Simulation summary

According to r2SCAN, cubic Sc$_{7}$HfAg$_{4}$Ga$_{4}$ (110) (#215) has a surface energy of 1.36 J/m2.
At the r2SCAN level, trigonal Ni$_{2}$Ga$_{2}$Al (01$\bar{1}$1) (#164) (no spin) shows a surface energy of 1.57 J/m2.
At the r2SCAN level, L12 ErPt$_{3}$ (221) shows a surface energy of 1.99 J/m2.
At the r2SCAN level, the (111) surface of tetragonal V$_{2}$O$_{5}$ (vanadium(V) oxide) (#135) shows a surface energy of 0.29 J/m2.
According to r2SCAN+rVV10, triclinic LiGdHg$_{16}$Be$_{2}$Se$_{20}$ (110) (#1) has a surface energy of 0.37 J/m2.
At the r2SCAN+rVV10 level, orthorhombic Y$_{2}$MgTe$_{4}$ (101) (#62) shows a surface energy of 0.55 J/m2.
At the r2SCAN level, monoclinic Hg$_{8}$Cd$_{7}$PdO$_{16}$ (021) (#14) shows a surface energy of 0.51 J/m2.
At the r2SCAN+rVV10 level, monoclinic Bi$_{4}$SbS$_{7}$ (001) (#8) shows a surface energy of 0.30 J/m2.
According to r2SCAN, hexagonal ZrZnPb (10$\bar{1}$1) (#194) has a surface energy of 0.45 J/m2.
At the r2SCAN level, the (210) surface of ZrPtGe (Pnma) shows a surface energy of 1.55 J/m2.
According to r2SCAN, rhombohedral CoNi$_{3}$As$_{8}$ (02$\bar{2}$1) (#148) (no spin) has a surface energy of 1.08 J/m2.
According to r2SCAN+rVV10, the (111) surface of Ag2CdGeTeSe3 (Cm) has a surface energy of 0.42 J/m2.
At the PBEsol level, monoclinic Ca$_{4}$ScGa$_{2}$AlO$_{10}$ (011) (#14) shows a surface energy of 1.25 J/m2.
According to LDA, hexagonal TiTcSi (11$\bar{2}$1) (#189) has a surface energy of 2.84 J/m2.
According to r2SCAN, orthorhombic BeZn$_{2}$Si$_{3}$As$_{6}$ (100) (#33) has a surface energy of 0.74 J/m2.
According to r2SCAN, cubic ZrPt$_{6}$Sn (111) (#225) has a surface energy of 1.61 J/m2.
According to r2SCAN+rVV10, hexagonal InTaS$_{2}$ (0001) (#187) has a surface energy of 0.34 J/m2.
According to r2SCAN, tetragonal ThOs$_{2}$P$_{2}$ (111) (#129) has a surface energy of 1.62 J/m2.
According to r2SCAN, orthorhombic AgBi$_{5}$Ta$_{4}$O$_{18}$ (100) (#26) (remark: may be polar) has a surface energy of 1.51 J/m2.
According to r2SCAN, the (11-22) surface of Sc2Co3Ga (P-3m1) has a surface energy of 1.79 J/m2.
At the r2SCAN+rVV10 level, trigonal BaZn$_{3}$S$_{4}$ (10$\bar{1}$0) (#152) shows a surface energy of 0.70 J/m2.
According to r2SCAN+rVV10, triclinic Zn$_{2}$Be$_{8}$Se$_{7}$S$_{3}$ (20$\bar{1}$) (#1) has a surface energy of 0.70 J/m2.
At the r2SCAN level, monoclinic La$_{2}$MnNbO$_{6}$ (011) (#14) shows a surface energy of 0.92 J/m2.
According to r2SCAN, triclinic LiScZr$_{15}$O$_{31}$ (100) (#1) (remark: may be polar) has a surface energy of 1.12 J/m2.
According to r2SCAN, the (2-1-13) surface of NiHf6Te8 (R-3) (no spin) has a surface energy of 0.34 J/m2.
At the r2SCAN+rVV10 level, CuAu-ordered InGaSb$_{2}$ (112) shows a surface energy of 0.59 J/m2.
According to r2SCAN, the (20-3) surface of Gd2V2O2Se3 (C2/m) has a surface energy of 0.67 J/m2.
At the r2SCAN+rVV10 level, monoclinic Ba$_{4}$Sb$_{2}$Te (021) (#9) shows a surface energy of 0.62 J/m2.
At the r2SCAN level, kappa-gallium(III) oxide (110) (#33) shows a surface energy of 1.46 J/m2.
According to r2SCAN, tetragonal Ag$_{8}$NbP$_{7}$N$_{16}$ (100) (#81) has a surface energy of 1.54 J/m2.
At the r2SCAN+rVV10 level, monoclinic Ba$_{2}$SnS$_{4}$ (010) (#14) shows a surface energy of 0.45 J/m2.
At the r2SCAN level, trigonal LiCu$_{3}$AlSbO$_{6}$ (10$\bar{1}$0) (#149) (remark: may be polar) shows a surface energy of 1.08 J/m2.